Simulation summary

## In4AsN2Sb in Pmm2
PBEsol+D3(BJ) results
remark: doubtful: it includes the strain energy of another functional's geometry
energy of mixing from In4As3Sb and In4N3Sb in the Pmm2 structure: 130.2 meV/atom